[GGA-PBEsol] BaCo2Si2 (space group I4/mmm, No. 139): DOS within ~0.2 eV of E_F = 0.368 states/eV per atom, Hill shear modulus = 51.33 GPa, Young's modulus E in the Hill approximation = 126.2 GPa, elastic stiffness coefficient c11 = 164.2 GPa, elastic stiffness coefficient c12 = 60.61 GPa, elastic stiffness coefficient c13 = 54.28 GPa
[r²SCAN] CuMoTi (space group P4/nmm, No. 129), -1.5% (100) biaxial strain: DOS within ~0.2 eV of E_F = 0.484 states/eV per atom, intraband plasma frequency ω_p (isotropic average) = 4.675 eV, orientation-averaged ρλ product = 11.62 10⁻¹⁶ Ω m², strain energy per atom = 6.914 meV per atom, mean in-plane stress (negative in compression) = -5.139 GPa
[DFT-LDA] Cl2Co3IN (space group Pm, No. 6): DOS within ~0.2 eV of E_F = 0.959 states/eV per atom, near-E_F spin polarization = -45.53 %, largest atomic spin magnetic moment = 1.480 μB
[SCAN] AlCV2 (space group R3m, No. 160): DOS within ~0.2 eV of E_F = 0.524 states/eV per atom, average v_F = 3.360 10⁵ m/s
[HSE] Ni2W (space group Immm, No. 71), in the WPt2 lattice: DOS within ~0.2 eV of E_F = 0.501 states/eV per atom, average v_F = 5.386 10⁵ m/s
[rMS-RPBEl] Cu5As (space group Cmmm), on the lattice of Fe5As: DOS within ~0.2 eV of E_F = 0.271 states/eV per atom
[r²SCAN] Al2AsGaIn2N4 (space group Imm2, No. 44): DOS within ~0.2 eV of E_F = 0.032 states/eV per atom
[HSE] WNbCN (space group Pmma): DOS within ~0.2 eV of E_F = 0.151 states/eV per atom
[GGA-PBEsol] Ga3Sr (space group R-3m, No. 166): DOS within ~0.2 eV of E_F = 0.338 states/eV per atom, average v_F = 7.725 10⁵ m/s, Hill shear modulus = 20.31 GPa, Young's modulus E in the Hill approximation = 53.07 GPa, elastic stiffness coefficient c11 = 82.89 GPa, elastic stiffness coefficient c12 = 37.58 GPa
[rev-vdW-DF2] As3GaN4 (space group P-4m2) (remark: doubtful): DOS within ~0.2 eV of E_F = 0.315 states/eV per atom
[rMS-RPBEl] HfInZnZr (space group I4/mmm, No. 139), at 15 GPa: DOS within ~0.2 eV of E_F = 0.732 states/eV per atom
[mBEEF] Al2CTe (space group P-4m2, No. 115): DOS within ~0.2 eV of E_F = 0.158 states/eV per atom, average v_F = 3.442 10⁵ m/s
[OFR2] Co4MnY (space group F-43m, No. 216): DOS within ~0.2 eV of E_F = 1.043 states/eV per atom, near-E_F spin polarization = -78.19 %, largest atomic spin magnetic moment = 3.758 μB
[mBEEF] CaCu3Si (space group I4mm): DOS within ~0.2 eV of E_F = 0.401 states/eV per atom
[GGA-PBEsol] CN2NbTi2 (space group Amm2, No. 38): DOS within ~0.2 eV of E_F = 0.701 states/eV per atom, intraband plasma frequency ω_p (isotropic average) = 2.971 eV, orientation-averaged ρλ product = 12.90 10⁻¹⁶ Ω m²
[DFT-LDA] eta-N2Ti3: DOS within ~0.2 eV of E_F = 0.544 states/eV per atom
[r²SCAN] CaGa6Pt (space group P4/mmm, No. 123): DOS within ~0.2 eV of E_F = 0.270 states/eV per atom
[optB86b-vdW] PdSrZn4 (space group P-6m2, No. 187): DOS within ~0.2 eV of E_F = 0.531 states/eV per atom
[MS2] IrRh3 (space group P4/mmm, No. 123): DOS within ~0.2 eV of E_F = 1.111 states/eV per atom, average v_F = 5.144 10⁵ m/s
[rMS-RPBEl] HfO6WZr (space group P312, No. 149): DOS within ~0.2 eV of E_F = 0.824 states/eV per atom
[HSE12s+SOC] ZrCu3S4 (space group P-43m), on the lattice of TiCu3S4 (remark: doubtful: the average over energy may be far from the value at the Fermi level itself, and can even change the other way): DOS within ~0.2 eV of E_F = 0.893 states/eV per atom
[r²SCAN] MoTa4Ti (space group C2/m, No. 12), uniaxial strain ∥ [100]: -1.5%: DOS within ~0.2 eV of E_F = 1.214 states/eV per atom, strain energy per atom = 2.147 meV per atom, stress along the uniaxial loading direction (positive for tension) = -2.650 GPa
[DFT-LDA] CoZr3 (space group Cmcm, No. 63), under +0.75% shear between [010] and [001]: DOS within ~0.2 eV of E_F = 1.229 states/eV per atom
[MN15-L] AgMgSr2 (space group Amm2, No. 38): DOS within ~0.2 eV of E_F = 0.838 states/eV per atom, average v_F = 3.729 10⁵ m/s